First-principles data

SCAN gives NbW3S7Se (space group P3m1) (+1.5% biaxial strain in the (0001) plane) a density of states within about 0.4 eV of the Fermi level of 0.203 states/eV per atom.
DFT (r2SCAN) predicts that Zr7TaSi8 (space group Cm, monoclinic) has a density of states within about 0.4 eV of the Fermi level of 0.324 states/eV per atom.
HSEsol gives CaRu2BGe2 (space group P4/mmm) a density of states within about 0.2 eV of the Fermi level of 0.263 states/eV per atom.
SOGGA11 gives rock-salt YS (space group Fm-3m) (remark: without LO-TO splitting) a top optical phonon of 291 cm⁻¹.
rVV10 gives C6H4F8N2O6 (space group P-1, triclinic) (uniaxial [100] strain of -1.5%, laterally clamped) (remark: doubtful) a hole mass (harmonic mean over directions) of 7.973 m_e.
DFT-PBEsol predicts that Ta4Au (space group Fmmm, orthorhombic) has a volume of 17.5 Å³ per atom.
HSE06+D3 gives ordered In0.75Ga0.25Se0.75S0.25 (space group Cm, monoclinic) ((100) plane strained biaxially by -1%) a volume of 27.7 Å³ per atom.
hybrid DFT (HSE06) gives Sc8Mn3SnN2 (space group Amm2, orthorhombic) (at the lattice parameters of Sc8SnGe3N2) a density of states within about 0.4 eV of the Fermi level of 0.511 states/eV per atom, a spin polarisation near the Fermi level of -7.01 % and a largest spin moment on one atom of 4.323 μB.
r2SCAN+SOC gives YOs3B2 (space group P6/mmm, hexagonal) a density of states within about 0.2 eV of the Fermi level of 0.537 states/eV per atom.
DFT (r2SCAN) predicts that In3SnBi (space group P21/m) has a volume of 28.8 Å³ per atom.
rev-vdW-DF2 predicts that InSiTe3 (space group C2/m) has an energy of formation of -0.18 eV per atom.
optB88-vdW predicts that SrGa2As2 (space group P63/mmc) has an energy of formation of -0.73 eV per atom.
hybrid DFT (HSE06) predicts that SnHg3STe3 (space group P3m1, trigonal) has a calculated band gap of 0.00 eV.
PBEsol+DMFT predicts that CsCuBr2I (space group I4/mmm, tetragonal) has a largest lasting moment of a d shell in the paramagnet of 0.005 μB and a largest instantaneous moment of a d shell of 0.420 μB.
DFT (r2SCAN) predicts that Sb2O2Te (space group I4/mmm, tetragonal) has a density of states within about 0.2 eV of the Fermi level of 0.075 states/eV per atom.
hybrid DFT (HSE06) gives Ag3AsS4 (space group Pmn21, orthorhombic) (1.5 GPa) a calculated smallest direct gap of 1.760 eV.
DFT (r2SCAN) predicts that CrCo2Se4 (space group C2/m) has a net moment of 0.57 μB per atom.
DFT-PBEsol gives TaTiIr10 (space group Pmmm, orthorhombic) ((001) plane strained biaxially by +2%) a density of states within about 0.4 eV of the Fermi level of 0.773 states/eV per atom, an energy relative to the unstrained cell of 19.45 meV/atom and a mean in-plane stress, positive in tension of 10.93 GPa.
HSE12s gives PuB12 (space group Fm-3m, cubic) (+3% uniaxial deformation along [001]) a net moment of 0.37 μB per atom.
MS-B86bl predicts that ordered ZrS1.5Se0.25Te0.25 (space group P3m1, trigonal) has a density of states within about 0.4 eV of the Fermi level of 0.235 states/eV per atom.
PET-OMat-S (machine-learned potential) gives NbCu2Al (space group P63/mmc) a lowest optical phonon at the zone centre (negative if imaginary) of 102.8 cm⁻¹.
DFT-PBEsol gives Zr3GeO8 (space group I-42m) (at 1.5 GPa) a hole mass (harmonic mean over directions) of 1.871 m_e.
hybrid DFT (HSE06) gives ordered HgTe0.5S0.5 (space group P1, triclinic) (+3.6% uniaxial deformation along [100]) a calculated smallest direct gap of 1.468 eV.
Stillinger-Weber (force field) predicts that Zn5HgSe3Te3 (space group P3m1, trigonal) (shear strain of +6.75% between the [11-20] and [1-100] directions) has an energy relative to the unstrained cell of 10.60 meV/atom and a shear stress of 1.917 GPa.